DFT results

We ran r2SCAN on orthorhombic Ag₅ZnAl₆ intermetallic [Cmmm, No. 65] and found that its ΔHf is 0.04 eV atom⁻¹.